First-principles data

harmonic transition-state theory on RPBE//rev-vdW-DF2 predicts that the elementary step HCOOH* + * → CHOH* + O* on Mo(110) has a decadic logarithm of the forward rate coefficient in s⁻¹ at 200 °C of 9.2, a decadic logarithm of the forward rate coefficient in s⁻¹ at 300 °C of 9.9, a decadic logarithm of the forward rate coefficient in s⁻¹ at 400 °C of 10.3, a log10 of the reverse reaction rate per site in s⁻¹ at unit coverages and 300 °C of -0.8 and a log10 of the reaction probability per gas-surface collision at 300 °C of -2.3. harmonic transition-state theory on r2SCAN+rVV10//rev-vdW-DF2 gives the reaction HCOOH* → HCO* + OH* on Ru(0001) precovered with 1.9 (EtCp) per nm² (1.59 nm² cell) (remark: the same calculation in rev-vdW-DF2 missed its lab check on clean surfaces' barriers) a decadic logarithm of the forward rate coefficient in s⁻¹ at 200 °C of 10.3, a decadic logarithm of the forward rate coefficient in s⁻¹ at 300 °C of 10.6 and a decadic logarithm of the forward rate coefficient in s⁻¹ at 400 °C of 10.9. harmonic transition-state theory on optB88-vdW//rev-vdW-DF2 predicts that CHCHCCH* + O* → CHCCHC* + OH* on Ir(211) (remark: the same calculation in rev-vdW-DF2 missed its lab check on barriers) has a log10(k<sub>f</sub>/s⁻¹) at 200 °C, per site at unit coverages of 0.4, a log10(k<sub>f</sub>/s⁻¹) at 300 °C, per site at unit coverages of 2.6, a log10(k<sub>f</sub>/s⁻¹) at 400 °C, per site at unit coverages of 4.3 and a log10 of the reverse reaction rate per site in s⁻¹ at unit coverages and 300 °C of 4.6. harmonic transition-state theory on rev-vdW-DF2 predicts that the reaction AlCl4* → AlCl3* + Cl* on Al-terminated γ-TiAl(110) (remark: this method missed its lab check on barriers) has a decadic logarithm of the forward rate coefficient in s⁻¹ at 200 °C of 12.2, a decadic logarithm of the forward rate coefficient in s⁻¹ at 300 °C of 12.2, a decadic logarithm of the forward rate coefficient in s⁻¹ at 400 °C of 12.2 and a log10 of the reverse reaction rate per site in s⁻¹ at unit coverages and 300 °C of 9.4. harmonic transition-state theory on RPBE//rev-vdW-DF2 predicts that the elementary step WI<sub>3</sub>* + * → WI<sub>2</sub>* + I* on W(110) (remark: a bond is so stretched that an adsorbate may be little more than its pieces) has a decadic logarithm of the forward rate coefficient in s⁻¹ at 200 °C of 9.4, a decadic logarithm of the forward rate coefficient in s⁻¹ at 300 °C of 9.9, a decadic logarithm of the forward rate coefficient in s⁻¹ at 400 °C of 10.3 and a log10 of the reverse reaction rate per site in s⁻¹ at unit coverages and 300 °C of 8.4. harmonic transition-state theory on optB88-vdW//rev-vdW-DF2 gives the reaction Ni(EtCp)* → Ni* + (EtCp)* on Si-terminated NiSi2(111) (remark: the same calculation in rev-vdW-DF2 missed its lab check on barriers) a decadic logarithm of the forward rate coefficient in s⁻¹ at 200 °C of 6.0, a decadic logarithm of the forward rate coefficient in s⁻¹ at 300 °C of 7.2, a decadic logarithm of the forward rate coefficient in s⁻¹ at 400 °C of 8.1 and a log10 of the reverse reaction rate per site in s⁻¹ at unit coverages and 300 °C of 9.0. harmonic transition-state theory on optB88-vdW//rev-vdW-DF2 gives the elementary step BH<sub>2</sub>* + * → BH* + H* on Rh(211) (remark: the same calculation in rev-vdW-DF2 missed its lab check on barriers) a decadic logarithm of the forward rate coefficient in s⁻¹ at 200 °C of 12.8, a decadic logarithm of the forward rate coefficient in s⁻¹ at 300 °C of 12.8, a decadic logarithm of the forward rate coefficient in s⁻¹ at 400 °C of 12.9 and a log10 of the reverse reaction rate per site in s⁻¹ at unit coverages and 300 °C of 9.7. harmonic transition-state theory on RPBE//rev-vdW-DF2 gives splitting of chemisorbed CH<sub>3</sub>NH into adsorbed CH<sub>3</sub>N and a hydrogen adatom on Si-terminated MoSi<sub>2</sub>(112) with the tetragonal structure a decadic logarithm of the forward rate coefficient in s⁻¹ at 200 °C of -6.3, a decadic logarithm of the forward rate coefficient in s⁻¹ at 300 °C of -3.1, a decadic logarithm of the forward rate coefficient in s⁻¹ at 400 °C of -0.9 and a log10 of the reverse reaction rate per site in s⁻¹ at unit coverages and 300 °C of -1.1. harmonic transition-state theory on r2SCAN+rVV10//rev-vdW-DF2 gives splitting of chemisorbed SiCl<sub>3</sub>F into adsorbed SiCl<sub>3</sub> and a fluorine adatom on Si-terminated WSi<sub>2</sub>(112) with the tetragonal structure (remark: the same calculation in rev-vdW-DF2 missed its lab check on barriers; a lower path, on which other bonds change too, may exist; only an estimate, as no saddle converged) a decadic logarithm of the forward rate coefficient in s⁻¹ at 200 °C of 3.1, a decadic logarithm of the forward rate coefficient in s⁻¹ at 300 °C of 4.7, a decadic logarithm of the forward rate coefficient in s⁻¹ at 400 °C of 5.8, a log10 of the reverse reaction rate per site in s⁻¹ at unit coverages and 300 °C of -7.3 and a log10 of the reaction probability per gas-surface collision at 300 °C of -8.2. harmonic transition-state theory on optB88-vdW//rev-vdW-DF2 predicts that the reaction Ir(CH3CH(CH2)CH3)(CO)3* → Ir(CO)3* + CH3CH(CH2)CH3* on Al/Ir-terminated IrAl(110) (remark: the same calculation in rev-vdW-DF2 missed its lab check on barriers; a lower path, on which other bonds change too, may exist) has a decadic logarithm of the forward rate coefficient in s⁻¹ at 200 °C of -1.6, a decadic logarithm of the forward rate coefficient in s⁻¹ at 300 °C of 1.0, a decadic logarithm of the forward rate coefficient in s⁻¹ at 400 °C of 2.8 and a log10 of the reverse reaction rate per site in s⁻¹ at unit coverages and 300 °C of -0.7. harmonic transition-state theory on r2SCAN+rVV10//rev-vdW-DF2 predicts that the reaction RhF* + H* → Rh* + HF* on Al/Rh-terminated RhAl(110) (remark: the same calculation in rev-vdW-DF2 missed its lab check on barriers; the saddle is only one stage's, and another may be higher; DFT didn't follow the whole path) has a log10(k<sub>f</sub>/s⁻¹) at 200 °C, per site at unit coverages of 6.0, a log10(k<sub>f</sub>/s⁻¹) at 300 °C, per site at unit coverages of 7.2, a log10(k<sub>f</sub>/s⁻¹) at 400 °C, per site at unit coverages of 8.0 and a log10 of the reverse reaction rate per site in s⁻¹ at unit coverages and 300 °C of 12.3. harmonic transition-state theory on r2SCAN+rVV10//rev-vdW-DF2 predicts that the reaction Al(acac)(CH3)* → Al(acac)* + CH3* on Ni(111) (acac: acetylacetonate) (remark: the same calculation in rev-vdW-DF2 missed its lab check on barriers; the barrier may be too low, as DFT didn't follow the whole path) has a decadic logarithm of the forward rate coefficient in s⁻¹ at 200 °C of 1.7, a decadic logarithm of the forward rate coefficient in s⁻¹ at 300 °C of 3.5, a decadic logarithm of the forward rate coefficient in s⁻¹ at 400 °C of 4.8 and a log10 of the reverse reaction rate per site in s⁻¹ at unit coverages and 300 °C of 4.9.